CH2N/γ-TiAl(110) (Al-terminated) by rev-vdW-DF2 -> net Bader charge of the adsorbate -1.96 e, adsorption-induced work function change at a coverage of one adsorbate per 1.37 nm² -0.07 eV, upper end of the adsorbate's harmonic vibrational spectrum 2974 cm-1
amorphous Ga2O3 (a-Ga2O3), O atom (bonded to 3 Ga; 3.72 Å from the defect) at interstitial H (charge -1; as a hydroxyl; nearest metals Ga at 2.4 Å, Ga at 2.4 Å, Ga at 2.8 Å, Ga at 3.2 Å and Ga at 3.4 Å) by HSE06 on r2SCAN geometries (remark: such values missed their lab check; a learned potential made the glass; metals trap two of the electrons, and in HSE06 such forms are almost never as stable as charge +1; includes a lasting rearrangement of the glass; the sign means little, as η is near 1) -> C_Q (e²qQ/h) of ¹⁷O 2.96 MHz
OTi3 (P-31c, trigonal), relaxed using the r2SCAN functional by LAK + Boltzmann transport with a constant mean free path (remark: the same calculation in r2SCAN missed its lab check; the mean Hall coefficient's sign depends on the scattering that is assumed; so anisotropic that a polycrystal's value can lie far from the mean) -> ordinary Hall effect (OHE) coefficient in a weak a-axis magnetic field at 295 K (negative for electrons) -2.47 ×10⁻¹⁰ m³/C, ordinary Hall resistivity per unit field ρH/B at 295 K for weak B along c (negative for electron-like conduction) 6.96 ×10⁻¹⁰ m³/C, direction-averaged initial slope dρ_H/dB of the ordinary Hall resistivity at 295 K (negative if electron-like) 0.673 ×10⁻¹⁰ m³/C
In-Ga-Zn oxide (amorphous, 5:1:6 metal atomic ratio), In atom (bonded to 6 O at 2.12 to 2.52 Å), quenched sample no. 1, free of defects by r²SCAN (remark: such values missed their lab check, which had only other elements; a learned potential made the glass) -> ¹¹⁵In quadrupolar coupling constant C_Q -203 MHz, η (EFG) 0.82
gaseous CHFI⁻, singlet, anion of: fluoroiodomethyl radical by ωB97X-D3(BJ) -> ω_harm (mode 1 of 6, numbered by increasing wavenumber) 168 cm-1, ω_harm (mode 2 of 6, numbered by increasing wavenumber) 383 cm-1, ω_harm (mode 3 of 6, numbered by increasing wavenumber) 896 cm-1, ω_harm (mode 4 of 6, numbered by increasing wavenumber) 958 cm-1, ω_harm (mode 5 of 6, numbered by increasing wavenumber) 1344 cm-1, ω_harm (mode 6 of 6, numbered by increasing wavenumber) 2872 cm-1
Ir_2 on α-cristobalite SiO2(101) with 4.9 F/nm², lowest-energy structure found, unreacted with the surface by r2SCAN+rVV10 (remark: this method missed its lab check; an atom lies within the surface; rests on an intact structure that is metastable against reacting with the surface) -> energy released per atom when isolated adatoms aggregate into the cluster (positive if exothermic) 1.67 eV, adatom detachment energy (one atom, final state an isolated adatom) 3.33 eV
hydroxylated m-ZrO2(-111) surface (4.5 bridging OH/nm²), reaction C6H6N* + H2O → aniline + OH* at a full inhibitor layer of aniline (bound by aniline + OH* → C6H6N* + H2O; 2.3 per nm²), 1.33 nm² supercell, gas pressure 10 Pa by transition-state theory on rev-vdW-DF2//r2SCAN+rVV10 (remark: r2SCAN+rVV10 missed its lab check on layers' densities and losses) -> log10 of the site-normalized net reaction rate in s⁻¹ at 150 °C, with competing channels neglected 3.2, log10 of the site-normalized net reaction rate in s⁻¹ at 250 °C, with competing channels neglected 4.5, log10 of the site-normalized net reaction rate in s⁻¹ at 350 °C, with competing channels neglected 4.3, log10 of the site-normalized net reaction rate in s⁻¹ at 450 °C, with competing channels neglected 3.9
intermediate in the aqueous oxidation of the Si-Si bond of SiH2(OH)-SiH2BH3⁻ (a cluster model of boron-doped silicon) by H2O2, 3 further explicit waters, etchant at 1 mol/L, multistep oxidation; at this point: adduct by ωB97M-V/SMD//B3LYP-D4 -> Si–Si(leaving group) Wiberg bond index 0.91, IAO-derived charge of the silicon center 0.87 e, charge of the departing Si atom in the intrinsic atomic orbital basis 0.29 e
chlorine abstraction from CpTiCl3* by AlH2* yielding CpTiCl2* and AlH2Cl* on the Al-terminated (110) surface of Al3Ti by harmonic transition-state theory on rev-vdW-DF2 (remark: this method missed its lab check on barriers; only an estimate, as no saddle converged) -> log10 of the forward rate coefficient in s⁻¹ per surface site at 200 °C, for unit coverages of the reactants 7.1, log10 of the forward rate coefficient in s⁻¹ per surface site at 300 °C, for unit coverages of the reactants 7.8, log10 of the forward rate coefficient in s⁻¹ per surface site at 400 °C, for unit coverages of the reactants 8.3, common logarithm of the rate constant of the back reaction in s⁻¹ per site, at 300 °C and unit coverages -1.0
a-Si3N4 with 4.3 NH2/nm² and 4.3 NH/nm², reaction [C2F3O2]* + Hf(NMe2)4 → NMe2* + [C2F3O2]Hf(NMe2)3 (Hf(NMe2)4 = tetrakis(dimethylamido)hafnium) at a full inhibitor layer of CF3COOH (bound by CF3COOH + NH2* → C2O2F3* + NH3; 3.4 per nm²), less one molecule per cell,, 1.16 nm² supercell, gas pressure 10 Pa by transition-state theory on r2SCAN+rVV10 (remark: not checked against measurements; an unconfirmed saddle; its edge-sharing tetrahedra may be unusually reactive; one patch of a glass that a learned potential made; the slab has a lower form; with estimated vibrations) -> log10 of the site-normalized net reaction rate in s⁻¹ at 150 °C, with competing channels neglected -22.1, log10 of the site-normalized net reaction rate in s⁻¹ at 250 °C, with competing channels neglected -19.0, log10 of the site-normalized net reaction rate in s⁻¹ at 350 °C, with competing channels neglected -16.9
α-AlF3(11-20), reaction Al* + 3 F* + SiH4(g) → Al vacancy + AlHF2(g) + SiH3F(g) at a top Al atom (originally bonded to 5 F), 1.39 nm² cell by r2SCAN+rVV10 (remark: this method missed its lab check on which materials etch) -> energy of the overall reaction per atom removed 4.75 eV
Ir (iridium) (Fm-3m, cubic), hafnium replacing iridium at the pure edge (1/2)⟨110⟩ dislocation, b = 1/2⟨110⟩, ξ ∥ ⟨112⟩, (111) glide plane, defect repeated periodically every 9.4 Å along the line by GGA-PBEsol -> nearest-neighbor distance of Hf in the bulk 2.73 angstrom, Löwdin partial charge of Hf in bulk material -0.13 e
Mg/La co-doped SrHfO3 perovskite (1 Mg replacing Hf and 2 La replacing Sr per 8 f.u.), most favorable arrangement found, cell and ions relaxed, space group P1, referred to pseudo-cubic axes a ≤ b ≤ c by DFT-LDA (remark: not checked against measurements) -> lattice parameter a 4.019 angstrom, unit-cell dimension b 4.027 angstrom, unit-cell edge length c 4.027 angstrom, cell volume per formula unit 65.17 Å³, average cation–anion–cation bond angle between linked octahedra 153.9 deg, maximum deviation of the cell angles from 90° 0.7 deg
cleavage of hydrogen from surface-bound SiHF, with SiF and H both staying adsorbed, on CoSi2(111) terminated by silicon by harmonic transition-state theory on r2SCAN+rVV10//rev-vdW-DF2 (remark: the same calculation in rev-vdW-DF2 missed its lab check on barriers) -> log10(kf/s⁻¹) at 200 °C 3.2, log10(kf/s⁻¹) at 300 °C 4.9, log10(kf/s⁻¹) at 400 °C 6.2, common logarithm of the rate constant of the back reaction in s⁻¹ per site, at 300 °C and unit coverages 2.0
Si-O bond-breaking step in wet etching of SiO2 (modeled by the Si(OH)2F-OSiH3 cluster) by liquid water, 3 additional explicit water molecules, pure water, associative mechanism by ωB97M-V/C-PCM//B3LYP-D4 (remark: this method missed its lab check) -> complexation free energy at 25 °C (reactant complex minus separated reactants) 11.3 kJ mol⁻¹, Gibbs free energy of the first transition state (Si-O bond formation) relative to the separated reactants at 25 °C 38.6 kJ mol⁻¹, free energy of intermediate 1 (adduct) at 25 °C with respect to the separated reactants 30.1 kJ mol⁻¹, G(INT2, adduct) − G(separated reactants) at 25 °C 52.3 kJ mol⁻¹, Gibbs free energy of TS3 (H transfer) relative to the separated reactants at 25 °C 54.0 kJ mol⁻¹, Gibbs energy of the third reaction intermediate (adduct) minus the summed Gibbs energies of the individual reactants at 25 °C 50.6 kJ mol⁻¹
wurtzite AlN doped with 16.7% Lu on the cation sites, (0001) film, biaxial strain ε = +3%, one quasi-random cation arrangement in an Al40Lu8N48 cell by DFT-LDA (remark: not checked against measurements) -> √(C33^D/ρ) 7.66 km/s
gas-phase reaction Ru(tmm)(CO)2 + C6H5OH → RuH(OC6H5)(tmm)(CO)2, second reactant: a molecular model of a phenolic hydroxyl; surface modeled: an oxidised carbon mask, or a resist; tmm: trimethylenemethane by r2SCAN-D4//ωB97X-D3(BJ) (ωB97X-V for some structures) (remark: not checked against measurements; a species has a lower, rearranged form; a species is a high-lying triplet, not what would really form) -> enthalpy of reaction at 298 K 101.1 kJ mol⁻¹
Si(001)-(2×1):H surface, apart from the reacting sites, reaction SiHCl3(g) → SiHCl2* + Cl* (dissociative adsorption; SiHCl2 goes to the Si atom and Cl to the Sb atom) at the two atoms of one dimer (bare Si and bare Sb), surface cell area 2.36 nm² by HSE06-D3(BJ)//r2SCAN+rVV10 (remark: not checked against measurements; other bonds change too; the surface rearranged as it relaxed) -> energy of reaction, from isolated reactants to product -0.23 eV
first transition state in the aqueous oxidation of the Si-Si bond of SiH2(OH)-Si(SiH3)(GeH3)2 (a cluster model of SiGe) by HO2⁻, 3 further explicit waters, etchant at 1 mol/L, multistep oxidation; at this point: Si-O forms by B3LYP-D4/C-PCM -> distance between the central Si and the leaving Si 2.351 angstrom, absolute value of the imaginary frequency 75 cm-1, Si···O distance for the bond being formed 2.377 angstrom, angle between the incoming and leaving groups at the reaction center 84 deg
one tin atom on an unsupported, defect-free hexagonal bilayer of SiO2 by RPBE on r2SCAN+rVV10 geometries (remark: the same calculation in r2SCAN+rVV10 missed its lab check) -> adsorption energy at the most stable site, relative to the isolated atom (positive = bound) -0.09 eV, relative energy of the permeation transition state (reference: isolated atom) 2.48 eV
one Pb atom on a free-standing trigonal-prismatic (1H) TaS2 monolayer missing one S atom from its upper face, adsorption from the upper side, relaxed by rev-vdW-DF2 (remark: the same calculation in r2SCAN+rVV10 missed its lab check) -> signed height from the midplane of the layer, positive above 2.64 angstrom
In-Ga-Zn oxide (amorphous, 2:3:1 metal atomic ratio), Ga atom (with a share of the trapped electrons; neighbours O at 1.91, 1.98, 1.98 and 2.03 Å; nearest metal In at 2.83 Å; 3.22 Å from the defect) at interstitial H (charge -1; as a hydroxyl; nearest metals Ga at 2.5 Å, Ga at 2.6 Å, Ga at 2.6 Å, In at 2.9 Å and In at 2.9 Å) by LAK on r2SCAN geometries (remark: such values missed their lab check; a learned potential made the glass; it may ionize in a larger cell; metals trap two of the electrons, and in HSE06 such forms are almost never as stable as charge +1) -> ⁷¹Ga quadrupole coupling C_Q (eQV_zz/h) 14.5 MHz, η (EFG) 0.81
layered hexagonal (held flat) GaN with Lu on 33.3% of the cation sites, stress-free, one quasi-random Ga32Lu16N48 cell by r2SCAN+rVV10 -> unit-cell volume per cation site 24.92 Å³, c-to-a ratio 1.336
Si(001)-(2×1) surface covered with adsorbed hydrogen, band of the Si-H stretch of SiH bonded to three Si (2 modes per cell) at the reacting site before the step BH3(g) + H* → BH2* + H2(g) (at a surface Si atom), 2.4 nm² supercell by r2SCAN+rVV10 -> lowest harmonic frequency in the band 2151 cm-1, harmonic wavenumber of the highest mode in the band 2157 cm-1, ν̃_harm (E ⊥ surface) 2157 cm-1, harmonic IR band position for light polarized parallel to the surface 2151 cm-1